compound & system & method & result \\
\hline
magnesium–tellurium neutral-atom pair in isolation & lowest state found, a positive value means Te is the positive end of the dipole & scalar-relativistic r2SCAN & dipole moment at a separation of 1.2 Å -1.68 D; dipole moment at a separation of 1.3 Å -2.10 D; dipole moment at a separation of 1.4 Å -2.63 D; dipole moment at a separation of 1.5 Å -3.23 D; dipole moment at a separation of 1.6 Å -3.86 D; dipole moment at a separation of 1.8 Å -4.99 D \\
gaseous BiH2(OiPr) & - & PBE0-D3(BJ) & permanent electric dipole moment 1.41 D; E$_{HOMO}$ -7.36 eV; calculated ε$_{LUMO}$ − ε$_{HOMO}$ 6.20 eV; zero point energy 289.0 kJ mol⁻¹; standard absolute molar entropy, 298 K 380 J/(mol K); calculated harmonic wavenumber of the strongest IR absorption band 1783 1/cm \\
gaseous TaCl4(hfac) & hfac: hexafluoroacetylacetonato & PBE0-D3(BJ) & permanent electric dipole moment 2.21 D; E$_{HOMO}$ -8.79 eV; calculated ε$_{LUMO}$ − ε$_{HOMO}$ 4.55 eV; zero point energy 191.4 kJ mol⁻¹; standard absolute molar entropy, 298 K 615 J/(mol K); calculated harmonic wavenumber of the strongest IR absorption band 1251 1/cm \\
gaseous GeMe3(OtBu) & name: (tert-butoxy)trimethylgermane & ωB97M-V without VV10//ωB97X-D3(BJ) & net dipole moment 1.26 D \\
gaseous Al(Me-amd)(CH3)2 & Me-amd: N,N'-dimethylacetamidinate & PBE0-D3(BJ) & molecular dipole 3.95 D; E$_{HOMO}$ -6.21 eV; calculated HOMO–LUMO separation 5.80 eV; zero-point vibration energy 532.5 kJ mol⁻¹; S⦵ at 298 K 486 J/(mol K) \\
gaseous YCp3(C2H4) & - & PBE0-D3(BJ) & permanent electric dipole moment 2.07 D; E$_{HOMO}$ -5.48 eV; calculated ε$_{LUMO}$ − ε$_{HOMO}$ 4.52 eV; zero point energy 801.9 kJ mol⁻¹; standard absolute molar entropy, 298 K 571 J/(mol K); calculated harmonic wavenumber of the strongest IR absorption band 794 1/cm \\
gaseous RuH(PF3)3 & name: hydridotris(trifluorophosphine)ruthenium & ωB97M-V without VV10//ωB97X-D3(BJ) & net dipole moment 1.92 D \\
gaseous SnCl3(NEtMe) & name: trichloro(ethylmethylamido)tin & ωB97M-V without VV10//ωB97X-D3(BJ) & net dipole moment 3.16 D \\
gaseous BMe2(PH3) & name: dimethyl(phosphine)boron & ωB97M-V without VV10//ωB97X-D3(BJ) & net dipole moment 2.16 D \\
bromine–bismuth neutral-atom pair in isolation & lowest state found, a positive value means Bi is the positive end of the dipole & scalar-relativistic r2SCAN & dipole moment at a separation of 1.4 Å -2.25 D; dipole moment at a separation of 1.5 Å -2.19 D; dipole moment at a separation of 1.6 Å -2.00 D; dipole moment at a separation of 1.8 Å -1.34 D; dipole moment at a separation of 2 Å -0.43 D; dipole moment at a separation of 2.2 Å 0.60 D \\
gaseous AlBr3(SMe2) & name: tribromo(dimethyl sulfide)aluminium & ωB97M-V without VV10//ωB97X-D3(BJ) & net dipole moment 6.12 D \\
gaseous PCl2(OiPr) & name: dichloro(isopropoxy)phosphine & ωB97M-V without VV10//ωB97X-D3(BJ) & net dipole moment 2.30 D \\
gaseous Hf(OH)(OMe)3 & - & PBE0-D3(BJ) & permanent electric dipole moment 0.73 D; E$_{HOMO}$ -7.57 eV; calculated ε$_{LUMO}$ − ε$_{HOMO}$ 7.24 eV; zero point energy 356.3 kJ mol⁻¹; standard absolute molar entropy, 298 K 530 J/(mol K); calculated harmonic wavenumber of the strongest IR absorption band 1228 1/cm \\
gaseous PHCl & name: chlorohydridophosphorus & ωB97M-V without VV10//ωB97X-D3(BJ) & net dipole moment 0.99 D \\
gaseous Hf(OMe)4(AsH3) & - & PBE0-D3(BJ) & permanent electric dipole moment 0.55 D; E$_{HOMO}$ -7.47 eV; calculated ε$_{LUMO}$ − ε$_{HOMO}$ 7.04 eV; zero point energy 493.4 kJ mol⁻¹; standard absolute molar entropy, 298 K 646 J/(mol K); calculated harmonic wavenumber of the strongest IR absorption band 1226 1/cm \\
gaseous Ba(OH)2 & - & PBE0-D3(BJ) & permanent electric dipole moment 4.15 D; E$_{HOMO}$ -6.75 eV; calculated ε$_{LUMO}$ − ε$_{HOMO}$ 5.75 eV; zero point energy 62.0 kJ mol⁻¹; standard absolute molar entropy, 298 K 311 J/(mol K); calculated harmonic wavenumber of the strongest IR absorption band 384 1/cm \\
gaseous [BMe2(NH2)]2 & - & PBE0-D3(BJ) & permanent electric dipole moment 0.00 D; E$_{HOMO}$ -7.58 eV; calculated ε$_{LUMO}$ − ε$_{HOMO}$ 7.20 eV; zero point energy 567.1 kJ mol⁻¹; standard absolute molar entropy, 298 K 396 J/(mol K); calculated harmonic wavenumber of the strongest IR absorption band 1095 1/cm \\
gaseous GaMe2(OMe) & name: methoxodimethylgallium & ωB97M-V without VV10//ωB97X-D3(BJ) & net dipole moment 1.66 D \\
gaseous Ru(CO)5 & - & PBE0-D3(BJ) & permanent electric dipole moment 0.00 D; E$_{HOMO}$ -7.12 eV; calculated ε$_{LUMO}$ − ε$_{HOMO}$ 5.68 eV; zero point energy 108.5 kJ mol⁻¹; standard absolute molar entropy, 298 K 442 J/(mol K); calculated harmonic wavenumber of the strongest IR absorption band 2103 1/cm \\
gaseous Mo(CH2SiH2CH2SiH2N(CH3)2)(N(CH3)2)3 & - & ωB97X-D3(BJ) & net dipole moment 3.00 D \\
gaseous SiMe4 & name: tetramethylsilane & ωB97M-V without VV10//ωB97X-D3(BJ) & net dipole moment 0.00 D \\
gaseous B(vinyl)3 & - & PBE0-D3(BJ) & permanent electric dipole moment 0.09 D; E$_{HOMO}$ -7.72 eV; calculated ε$_{LUMO}$ − ε$_{HOMO}$ 5.56 eV; zero point energy 347.7 kJ mol⁻¹; standard absolute molar entropy, 298 K 366 J/(mol K); calculated harmonic wavenumber of the strongest IR absorption band 1459 1/cm \\
gaseous SrBr & name: strontium monobromide & ωB97M-V without VV10//ωB97X-D3(BJ) & net dipole moment 4.73 D \\
gaseous InBr3(NH2Me) & - & PBE0-D3(BJ) & permanent electric dipole moment 5.89 D; E$_{HOMO}$ -8.06 eV; calculated ε$_{LUMO}$ − ε$_{HOMO}$ 6.16 eV; zero point energy 183.7 kJ mol⁻¹; standard absolute molar entropy, 298 K 455 J/(mol K); calculated harmonic wavenumber of the strongest IR absorption band 1032 1/cm \\